HoAgSn in P63mc, (10-10) surface, ending in AgSn over 2 Ho / r2SCAN / tensile surface stress averaged over directions 1.4 N/m
SrV2O5 in Pmmn, (010) surface plane, top layer O, then V, O and SrO / r2SCAN+U / tensile surface stress averaged over directions 2.1 N/m
NiCr2Se4 in C2/m, (100) surface, ending in half a plane of Ni over Se / r2SCAN / tensile surface stress averaged over directions 0.4 N/m
hexagonal lanthanum(III) bromide, (10-10) surface plane, top layer Br, then Br and La / r2SCAN+rVV10 / tensile surface stress averaged over directions 0.4 N/m
barium bismuth tantalate in I4/mmm, (101) surface plane, top layer a half-occupied layer of O, then TaO, O and O / r2SCAN / tensile surface stress averaged over directions -1.9 N/m
InO in I4/mmm, (101) surface, ending in O over In / r2SCAN / tensile surface stress averaged over directions 0.8 N/m
Ba3IrO7 in P4/mbm, (001) surface plane, top layer a half-occupied layer of Ba2O, then 2 O / r2SCAN / tensile surface stress averaged over directions 0.1 N/m
MnFe2B4 in Immm, (112) surface plane, top layer B, then FeB / r2SCAN / tensile surface stress averaged over directions 3.9 N/m
AuCrTe4 in P2/m, (10-1) surface, ending in half a plane of Cr over Te / r2SCAN+rVV10 / tensile surface stress averaged over directions -0.2 N/m
LaVOSe2 in C2/m, (001) surface, ending in half a plane of Se over half a plane of V, half a plane of Se and LaSe / r2SCAN / tensile surface stress averaged over directions 1.7 N/m
cubic LAO in Pm-3m, (210) surface plane, top layer a half-occupied layer of LaO, then AlO2 / r2SCAN / tensile surface stress averaged over directions 0.5 N/m
TbGa in Cmcm, (010) surface, ending in Tb over Ga / r2SCAN / tensile surface stress averaged over directions 1.0 N/m
CsNbB2O6 in Pmn21, (110) surface plane, top layer B, then 2 O / r2SCAN / tensile surface stress averaged over directions -0.7 N/m
ScFe4Al in F-43m, (100) surface plane, top layer a half-occupied layer of Sc, then 2 Fe / r2SCAN / tensile surface stress averaged over directions 1.2 N/m
Mg3Au in P-3c1, (10-10) surface, ending in Mg over MgAu / r2SCAN / tensile surface stress averaged over directions 0.8 N/m
U2N2Se in P-3m1, (0001) surface plane, top layer a half-occupied layer of Se, then U / r2SCAN / tensile surface stress averaged over directions -0.6 N/m
hexagonal Mn3Ga, (10-11) surface plane, top layer 2 Mn, then MnGa / r2SCAN / tensile surface stress averaged over directions 0.7 N/m
TaNi2Te3 in P21/m, (20-1) surface, ending in Te over Te, Ni, TaTe and Ni / r2SCAN+rVV10 / tensile surface stress averaged over directions 0.3 N/m
HP-bismuth(III) oxide, (10-10) surface plane, top layer O, then O / r2SCAN / tensile surface stress averaged over directions 0.1 N/m
Ca2Au in Pnma, (101) surface plane, top layer CaAu, then Ca / r2SCAN / tensile surface stress averaged over directions 0.3 N/m
SrRhPdBi2 in P21/m, (100) surface plane, top layer Bi, then SrPdBi / r2SCAN+rVV10 / tensile surface stress averaged over directions 1.3 N/m
MgAg2In in Fm-3m, (100) surface plane, top layer a half-occupied layer of Ag, then MgIn / r2SCAN / tensile surface stress averaged over directions 0.6 N/m
Ba3LaTe4 in Cmmm, (201) surface plane, top layer Te, then Ba3LaTe2 / r2SCAN+rVV10 / tensile surface stress averaged over directions 0.6 N/m
GdAgGe in P-62m, (10-10) surface plane, top layer a half-occupied layer of GdAgGe, then Ag / r2SCAN / tensile surface stress averaged over directions 0.4 N/m